CrB-type YCo (double counting: fixed, bands: r2scan, kelvin: 600) was studied in r²SCAN+DMFT at 600 K with a fixed double counting, paramagnetic, where its DMFT bandgap E_g in the PM phase equals 0.0 eV, its mass enhancement m*/m from DFT+DMFT equals 1.32, its DMFT electronic specific heat coefficient per formula unit equals 5.6 mJ/(mol K²), its largest screened local moment along one axis from paramagnetic DMFT equals 0.20 Bohr magnetons and its largest equal-time local moment ⟨m_z²⟩^(1/2) from dynamical mean-field theory (DMFT) equals 1.42 Bohr magnetons.
Within PBEsol+DMFT at 600 K with a fixed double counting, paramagnetic, monoclinic Li2CoSn5 [#5] (double counting: fixed, bands: pbesol, kelvin: 600) is found to have a DMFT bandgap E_g in the PM phase of 0.0 eV, a mass enhancement m*/m from DFT+DMFT of 1.29, a DMFT electronic specific heat coefficient per formula unit of 12.9 mJ/(mol K²), a largest screened local moment along one axis from paramagnetic DMFT of 0.36 Bohr magnetons and a largest equal-time local moment ⟨m_z²⟩^(1/2) from dynamical mean-field theory (DMFT) of 1.42 Bohr magnetons.
Within r²SCAN+DMFT at 600 K with a fixed double counting, paramagnetic, triclinic NiMo3Te4 [#2] (double counting: fixed, bands: r2scan, kelvin: 600) is found to have a DMFT bandgap E_g in the PM phase of 0.0 eV, a mass enhancement m*/m from DFT+DMFT of 1.29, a DMFT electronic specific heat coefficient per formula unit of 8.1 mJ/(mol K²), a largest screened local moment along one axis from paramagnetic DMFT of 0.17 Bohr magnetons and a largest equal-time local moment ⟨m_z²⟩^(1/2) from dynamical mean-field theory (DMFT) of 1.71 Bohr magnetons.
tetragonal Zr3V2CrAs3 [#139] (double counting: fixed, bands: pbesol, kelvin: 600) was studied in PBEsol+DMFT at 600 K with a fixed double counting, paramagnetic, where its DMFT bandgap E_g in the PM phase equals 0.0 eV, its mass enhancement m*/m from DFT+DMFT equals 1.69, its DMFT electronic specific heat coefficient per formula unit equals 43.9 mJ/(mol K²), its largest screened local moment along one axis from paramagnetic DMFT equals 1.28 Bohr magnetons and its largest equal-time local moment ⟨m_z²⟩^(1/2) from dynamical mean-field theory (DMFT) equals 2.31 Bohr magnetons.
Within r²SCAN+DMFT at 600 K with a fixed double counting, paramagnetic, orthorhombic La2Mn4GeSiC2 [#38] (double counting: fixed, bands: r2scan, kelvin: 600) is found to have a DMFT bandgap E_g in the PM phase of 0.0 eV.
rhombohedral Ti3Mn2C [#155] (double counting: fixed, bands: pbesol, kelvin: 600) was studied in PBEsol+DMFT at 600 K with a fixed double counting, paramagnetic, where its DMFT bandgap E_g in the PM phase equals 0.0 eV, its mass enhancement m*/m from DFT+DMFT equals 1.99, its DMFT electronic specific heat coefficient per formula unit equals 31.5 mJ/(mol K²), its largest screened local moment along one axis from paramagnetic DMFT equals 1.59 Bohr magnetons and its largest equal-time local moment ⟨m_z²⟩^(1/2) from dynamical mean-field theory (DMFT) equals 2.66 Bohr magnetons.
Within PBEsol+DMFT at 600 K with a fixed double counting, paramagnetic, 1T-VSe2 (double counting: fixed, kelvin: 600) is found to have a DMFT bandgap E_g in the PM phase of 0.0 eV, a mass enhancement m*/m from DFT+DMFT of 1.70, a DMFT electronic specific heat coefficient per formula unit of 12.5 mJ/(mol K²), a largest screened local moment along one axis from paramagnetic DMFT of 0.70 Bohr magnetons and a largest equal-time local moment ⟨m_z²⟩^(1/2) from dynamical mean-field theory (DMFT) of 1.95 Bohr magnetons.
orthorhombic Mn2Hf3MoN3 [#67] (double counting: following, bands: pbesol, kelvin: 600) was studied in PBEsol+DMFT at 600 K, paramagnetic, where its DMFT bandgap E_g in the PM phase equals 0.0 eV, its mass enhancement m*/m from DFT+DMFT equals 1.65, its DMFT electronic specific heat coefficient per formula unit equals 17.6 mJ/(mol K²), its largest screened local moment along one axis from paramagnetic DMFT equals 0.73 Bohr magnetons and its largest equal-time local moment ⟨m_z²⟩^(1/2) from dynamical mean-field theory (DMFT) equals 2.16 Bohr magnetons.
hexagonal Ba3MoTc2O9 [#194] (double counting: following, bands: r2scan, kelvin: 600) was studied in r²SCAN+DMFT at 600 K, paramagnetic, where its DMFT bandgap E_g in the PM phase equals 0.0 eV, its long-time μ_loc (DMFT) equals 1.34 Bohr magnetons and its equal-time local moment from DMFT equals 2.06 Bohr magnetons.
V6Fe12Ga5Ge [Pmmm] was studied in PBEsol+DMFT at 600 K with a fixed double counting, paramagnetic, where its DMFT bandgap E_g in the PM phase equals 0.0 eV, its mass enhancement m*/m from DFT+DMFT equals 1.62, its DMFT electronic specific heat coefficient per formula unit equals 66.1 mJ/(mol K²), its largest equal-time local moment ⟨m_z²⟩^(1/2) from dynamical mean-field theory (DMFT) equals 1.77 Bohr magnetons and its largest screened local moment along one axis from paramagnetic DMFT equals 0.36 Bohr magnetons.
Within PBEsol+DMFT at 600 K, paramagnetic, tetragonal Mn2FeS3 [#129] (double counting: following, bands: pbesol, kelvin: 600) is found to have a DMFT bandgap E_g in the PM phase of 0.0 eV, a largest screened local moment along one axis from paramagnetic DMFT of 4.76 Bohr magnetons and a largest equal-time local moment ⟨m_z²⟩^(1/2) from dynamical mean-field theory (DMFT) of 4.78 Bohr magnetons.
hexagonal MnAl5 [#189] was studied in PBEsol+DMFT at 600 K with a fixed double counting, paramagnetic, where its DMFT bandgap E_g in the PM phase equals 0.0 eV, its mass enhancement m*/m from DFT+DMFT equals 1.47, its DMFT electronic specific heat coefficient per formula unit equals 9.0 mJ/(mol K²), its largest equal-time local moment ⟨m_z²⟩^(1/2) from dynamical mean-field theory (DMFT) equals 2.14 Bohr magnetons and its largest screened local moment along one axis from paramagnetic DMFT equals 0.57 Bohr magnetons.